{"formula": "the gas-phase ion-pair formation e⁻ + ZnEt(NHtBu) → ZnEt⁻ + NHtBu⁺ (rearranged) + e⁻", "xc": "ωB97M-V//ωB97X-D3(BJ)", "remark": "not checked against measurements", "thermochemical threshold at 0 K [eV]": 7.46}
{"formula": "bare monoclinic-phase HfO2 (-111) substrate", "case": "surface O atom (bonded to Hf, and to Cl of the adsorbate; 1.2 Å above the adsorbate-free surface's top heavy atom) beside reacted ClF3 (split into ClF (on O) and 2 × F (on Hf)), adsorbate coverage of 0.76 per nm²", "xc": "r²SCAN+rVV10", "remark": "other products may be lower", "bond distance R(O–Hf) [Å]": 2.29, "O–Cl(ads) bond length [Å]": 1.51}
{"formula": "a-InGaZnO (In:Ga:Zn = 1:3:6)", "case": "O atom (bonded to 1 In, 1 Ga and 2 Zn; 3.47 Å from the defect) at an O vacancy (charge 0; the missing O was bonded to 2 In, 1 Ga and 1 Zn; nearest metals Zn at 1.8 Å, In at 1.8 Å, Ga at 2.3 Å, In at 2.6 Å and Zn at 3.3 Å)", "xc": "HSE06 on r²SCAN geometries", "remark": "such values missed their lab check; a learned potential made the glass; it may ionize in a larger cell", "¹⁷O C_Q [MHz]": -2.49}
{"formula": "F-modified (100) Si (2×1 reconstruction, starting termination of one Cl per dimer atom, 3.4 F-for-Cl substitutions per nm²)", "case": "recoil ejection of F from the surface, T = 0 K, cell area A = 1.18 nm², outward recoil ⊥ surface, F bound to 1 surface Si, height −0.42 Å relative to the topmost atom", "xc": "r²SCAN molecular dynamics", "remark": "this method missed its lab check on differences between elements' cohesive energies; from the kinematics of one elastic head-on hit from behind, so not a sputtering threshold", "minimum He ion energy needed to transfer the threshold recoil energy [eV]": 11.7, "minimum Ne ion energy needed to transfer the threshold recoil energy [eV]": 6.75, "minimum Ar ion energy needed to transfer the threshold recoil energy [eV]": 7.72, "minimum Kr ion energy needed to transfer the threshold recoil energy [eV]": 11.2, "minimum Xe ion energy needed to transfer the threshold recoil energy [eV]": 15.3, "threshold electron energy for knock-on ejection [keV]": 55.4}